DFT results

one Fe atom on suspended single-layer 1T-PtS2 with a closest-spaced pair of V_S, one per face, initial adsorption site, periodic layer of 46 atoms per supercell | HSE06+rVV10 on r²SCAN+rVV10 geometries | HOMO energy relative to the vacuum level on the atom's side -5.81 eV | bottom empty electronic level, measured from the vacuum level on the side where the atom sits -4.81 eV
AlRh [Pm-3m], freestanding 4 nm (110) film, decomposed using atomic-sphere projections, conduction along [001] at 300 K, film of 19 atomic planes | DFT-r2SCAN | fraction of the ballistic conductance carried by layer 1 from the top (Al/Rh) 9.2 % | fraction of the ballistic conductance carried by layer 2 from the top (Al/Rh) 5.8 % | fraction of the ballistic conductance carried by layer 3 from the top (Al/Rh) 4.7 % | fraction of the ballistic conductance carried by layer 4 from the top (Al/Rh) 4.4 % | fraction of the ballistic conductance carried by layer 5 from the top (Al/Rh) 4.5 % | fraction of the ballistic conductance carried by layer 6 from the top (Al/Rh) 4.6 %
reaction MoOCl4* + Zn* → MoOCl3* + ZnCl* on Mo(110) precovered with 14.3 Zn per nm², surface cell area 1.12 nm² | harmonic transition-state theory on optB88-vdW//rev-vdW-DF2 (remark: the same calculation in rev-vdW-DF2 missed its lab check on clean surfaces' barriers; the barrier may be too low, as DFT didn't follow the whole path; DFT didn't follow the whole path; may be too fast, as any rise to the separated fragments isn't counted) | common logarithm of the rate constant of the forward reaction in s⁻¹ per site, at 200 °C and unit coverages 11.5 | common logarithm of the rate constant of the forward reaction in s⁻¹ per site, at 300 °C and unit coverages 11.7 | common logarithm of the rate constant of the forward reaction in s⁻¹ per site, at 400 °C and unit coverages 11.9
hydroxylated α-Al2O3(0001), with 15.3 bridging OH per nm², Zr atom (bonded to 4 F, and to 3 O of the surface) of intact adsorbed ZrF4, coverage 0.73 per nm² | HSE06 ΔSCF on r²SCAN+rVV10 geometries (remark: its lab check passed, but had no case like this; its calibration, in a metal, may not carry over; less sure for a transition metal in a compound) | Zr 3d5/2 XPS peak position on a binding-energy scale zeroed at the adsorbate-free surface's vacuum level and calibrated with one measured line 186.55 eV
N(CH3)2 on W(110), surface cell area 1.14 nm² | rev-vdW-DF2 | work function at a coverage of 0.9 per nm² 4.37 eV | q_Bader per adsorbate (average, 0.9 nm⁻²) -0.52 e | work function at a coverage of 1.8 per nm² 3.88 eV | q_Bader per adsorbate (average, 1.8 nm⁻²) -0.55 e | work function at a coverage of 2.6 per nm² 3.53 eV | q_Bader per adsorbate (average, 2.6 nm⁻²) -0.57 e
amorphous InGaZnO4 (cooled at 3 K/ps), O atom (neighbours Zn at 2.04 Å (which has 4 O), Zn at 2.07 Å (5 O), In at 2.13 Å (5 O), In at 2.13 Å (6 O); 2.55 Å from the defect) at interstitial H (charge 0; as H on metal; nearest metals Zn at 1.7 Å, In at 2.4 Å, Ga at 2.5 Å, Ga at 2.6 Å and In at 3.0 Å) | DFT-r2SCAN (remark: a learned potential made the glass; this form is never the stable one in HSE06) | ¹⁷O a_iso -16.6 MHz | oxygen-17 principal hyperfine parameter A of smallest magnitude -7.3 MHz | intermediate-magnitude principal value of the ¹⁷O hyperfine tensor -7.4 MHz | ¹⁷O hyperfine coupling A_zz (largest-magnitude principal value) -35.0 MHz
Si(111):H, one H on each top Si atom, after substituting I for 2.6 H per nm², 1.15 nm² surface cell | HSE06//r²SCAN+rVV10 (remark: r2SCAN+rVV10 missed its lab check on level shifts) | ΔE_vac vs. the unmodified surface (referenced to the potential deep in the slab) 0.44 eV
random zinc-blende InP0.5As0.5 alloy | DFT-r2SCAN | ⟨q_Bader(In)⟩ 0.91 e | ⟨q_Bader(As)⟩ -0.86 e | ⟨q_Bader(P)⟩ -0.97 e
ZnO:Mg (33.3 cat%), layered hexagonal structure with the layers fixed flat, in-plane lattice fixed to that of wurtzite (0001) at -1% biaxial strain, one Zn32Mg16O48 special quasirandom structure | DFT-PBEsol (remark: not checked against measurements) | energy relative to the wurtzite film 253.3 meV per formula unit
aqueous conversion of [Zn(NO3)(OH)(H2O)3] (distorted octahedral, singlet, ligand bound by 2 O) to [Zn(NO3)(OH)(H2O)4] (octahedral, singlet, ligand bound by 1 O), balanced by liquid water; ligand, in any protonation state: nitrate | r²SCAN-D4/SMD//B3LYP-D4 with no outer waters (remark: not checked against measurements) | standard Gibbs energy change at 25 °C 6.3 kJ/mol
dissociation of HSO2⁻ into S(O)H and O⁻ in the gas phase | ωB97M-V//ωB97X-D3(BJ) (remark: not checked against measurements) | energy of dissociation at 0 K 4.83 eV
HfO2 on Ga-terminated GaAs(001), O atom (bonded to 2 Ga at 1.85 to 1.86 Å and 1 Hf at 2.12 Å; 0.1 Å into the GaAs from the interface) in a stack | DFT-HSE06 (remark: one small model of the interface) | net charge on O from ground-state IAO population analysis -0.78 e
amorphous In-Ga-Zn-O (In:Ga:Zn = 1:1:2), O atom (bonded to 2 In and 2 Zn; 3.44 Å from the defect) at an O vacancy holding one H (charge -1; as H on metal; the missing O was bonded to 2 In and 2 Zn; nearest metals In at 1.7 Å, Zn at 1.9 Å, Zn at 2.0 Å, Zn at 2.6 Å and Zn at 3.3 Å) | DFT-r2SCAN (remark: not checked against measurements; a learned potential made the glass; it may ionize in a larger cell; metals trap two of the electrons, and in HSE06 such forms are almost never as stable as charge +1; includes a lasting rearrangement of the glass; without the cell's charged background, about 0.2 eV higher per unit of positive charge; with the core hole its sign may differ) | initial-state chemical shift of the O 1s binding energy from its mean in the defect-free film 0.21 eV | initial-state contribution to the O 1s binding energy shift, referenced to the same atom with no defect present -0.18 eV
gaseous SnH(OMe), name: hydrido(methoxo)tin | ωB97M-V//ωB97X-D3(BJ) | change in cation energy upon geometry optimization from the neutral structure -0.47 eV | ΔE for anion relaxation from the neutral equilibrium structure -0.13 eV
Si2N2O [Cmc21], N on O's site next to O on N's site, charge -2, C1 symmetry, atom: the defect's O, with 2 Si as neighbours | HSE06 at r²SCAN's lattice (remark: the structure may be metastable in r2SCAN) | largest wavenumber from the one-atom partial Hessian (rest of the lattice frozen) 604 cm^-1
one Ga atom on free-standing monolayer 1T-SnS2 with two S vacancies, one in each face and as close as they can be, where it lands, in a periodic sheet of 46 atoms | r²SCAN+rVV10 (remark: the spin state depends on the k-mesh) | HOMO energy relative to the vacuum level on the atom's side -5.15 eV | bottom empty electronic level, measured from the vacuum level on the side where the atom sits -5.02 eV